Simulation summary

At the DFT (r2SCAN) level, Sr2RuNbO6 (space group P4/mmm, no. 123) shows a DOS near E_F (about ±0.2 eV) of 0.189 states/eV per atom, a spin polarization near E_F of -78.41 % and a maximum site-projected spin moment of 0.925 μB.